orthorhombic Sr3Ag2O5 (No. 71) by DFT (r2SCAN) -> unscreened Drude plasma energy 2.92 eV, smallest principal value of unscreened ħω_p 0.43 eV, energy of the lowest plasmon mode 2.37 eV, interband absorption onset energy 2.21 eV, extent of the optically clear region above the plasmon energy 0.00 eV, solar absorptance of an opaque sample 66 %
monoclinic PtCu2 (No. 12) by DFT (r2SCAN) -> ε2^inter(3 eV) 11, ε2^inter(5 eV) 5.2
tetragonal Ni2AuZn3 (No. 123) by DFT (r2SCAN) -> mean atoms-in-molecules (AIM) basin volume for Ni 12.3 Å3, mean atoms-in-molecules (AIM) basin volume for Au 18.7 Å3, mean atoms-in-molecules (AIM) basin volume for Zn 11.5 Å3
cubic CaAu6In (No. 200) by DFT (r2SCAN) -> N(EF) 0.28 per eV per atom
monoclinic FeCoPd4 (No. 12) by DFT (r2SCAN) -> N(EF) 0.49 per eV per atom
SrPd6As4 (P-6m2) by DFT (r2SCAN) -> ρλ along the worst axis 18.7 ×10⁻¹⁶ Ω m²
Gd2O2(CO3) (Ama2) by r2SCAN shifted to the HSE06 gap -> long-wavelength refractive index 1.87, ion-clamped dielectric constant 3.49, optical constant n at 589 nm 1.89, Δn(λ → ∞) 0.065, birefringence at a wavelength of 589 nm 0.067, νd 51
tetragonal Ca2AgZn3Sn4 (No. 115) by DFT (r2SCAN) -> intensity reflection coefficient at 450 nm 60 %, intensity reflection coefficient at 550 nm 52 %, intensity reflection coefficient at 633 nm 51 %, intensity reflection coefficient at 650 nm 52 %
Cs2Cu(CO3)2 (C2/m) by hybrid DFT (HSE06) -> calculated minimum direct band gap 3.81 eV
cubic TiCrFeAl (No. 216) by DFT (r2SCAN) -> Al 3p PDOS per atom integrated over occupied states 2.6, aluminum 3p band centre (filled states only, valence band top at zero) -2.89 eV
trigonal NaLiMoBr6 (No. 163) by r2SCAN+U+rVV10 -> avg. spin mag. moment per Mo (own + induced) 2 μ_B
RbFe2AuI8 (C2/m) by r2SCAN+U+rVV10 -> formation energy from the elements -0.41 eV per atom
cubic MgTiCoPt (No. 216) by DFT (r2SCAN) -> first-neighbor distance r(Mg–Co) 2.66 angstrom, first-neighbor distance r(Mg–Pt) 2.66 angstrom, first-neighbor distance r(Ti–Co) 2.66 angstrom
monoclinic CuSe2 (No. 12) by DFT (r2SCAN) -> ε2^inter(3 eV) 8.5, ε2^inter(5 eV) 6.3
Ta4AlB (P4/mcc) by DFT (r2SCAN) -> ρλ along the worst axis 23.2 ×10⁻¹⁶ Ω m²
SrMoF5 (C2/c) by r2SCAN+U -> hole effective mass along the b axis 35 m0, mh* (∥ a) 42 m0